[SOGGA] ordered Sc0.75Ga0.25N in Cmmm, under biaxial strain of -1% in the (010) plane: energy relative to the unstrained structure = 2.976 meV atom⁻¹, average in-plane stress (σxx + σyy)/2 (tensile > 0) = -4.396 GPa
[vdW-DF-C09] ScGaAlN3 in P3m1, -0.75% biaxial strain in the (0001) plane: energy relative to the unstrained structure = 1.912 meV atom⁻¹, average in-plane stress (σxx + σyy)/2 (tensile > 0) = -4.301 GPa
[PET-OMAD-S+D3(BJ) (machine-learned potential)] chalcopyrite CuBSe2 in I-42d, uniaxial [001] strain of -1.5%: energy relative to the unstrained structure = 0.861 meV atom⁻¹, uniaxial stress (tension positive) = -1.150 GPa
[LDA] rhombohedral graphite (carbon) in R-3m, under biaxial strain of -2.4% in the (0001) plane: energy relative to the unstrained structure = 43.38 meV atom⁻¹, average in-plane stress (σxx + σyy)/2 (tensile > 0) = -35.40 GPa
[r²SCAN+D3(BJ)] Hf4TiS6Se4 in P3m1, -1% uniaxial strain along [1-100]: energy relative to the unstrained structure = 0.958 meV atom⁻¹, uniaxial stress (tension positive) = -1.345 GPa
[BEEF-vdW] Ge1 In1 Te2 in R-3m, under biaxial strain of -1.5% in the (0001) plane (remark: doubtful): energy relative to the unstrained structure = 2.352 meV atom⁻¹
[optB88-vdW] YSeI in Pmmn, -1% biaxial strain in the (001) plane: energy relative to the unstrained structure = 1.792 meV atom⁻¹, average in-plane stress (σxx + σyy)/2 (tensile > 0) = -0.822 GPa
[MACE-MPA-0 (machine-learned potential)] Ag2 B1 Ga1 S1 Se3 in P1, under biaxial strain of +1% in the (001) plane: energy relative to the unstrained structure = 0.690 meV atom⁻¹, average in-plane stress (σxx + σyy)/2 (tensile > 0) = 0.504 GPa
[r²SCAN] C7 Si4 Ti3 in R3m, +2% biaxial strain in (10-10), no Poisson relaxation: energy relative to the unstrained structure = 13.55 meV atom⁻¹, average in-plane stress (σxx + σyy)/2 (tensile > 0) = 9.059 GPa
[PBEsol] ordered Al0.5In0.5N in P-4m2, uniaxial [100] strain of +1%: energy relative to the unstrained structure = 0.839 meV atom⁻¹, uniaxial stress (tension positive) = 2.132 GPa
[SCAN] delta-Pd2Al3, under biaxial strain of +2% in the (11-20) plane (remark: doubtful): energy relative to the unstrained structure = 9.908 meV atom⁻¹
[LDA] Al2 Ga1 P3 in P3m1, uniaxial [0001] strain of +2%: energy relative to the unstrained structure = 3.800 meV atom⁻¹, uniaxial stress (tension positive) = 3.057 GPa